Calculated properties

GaH₂F (P4/mmm) was studied in WC (remark: doubtful: it includes the strain energy of another functional's geometry), where its ΔEf equals -0.69 eV/atom. Within vdW-DF-cx, NbGeCSi (P3m1) (remark: doubtful: it includes the strain energy of another functional's geometry) is found to have a ΔEf of 0.17 eV/atom.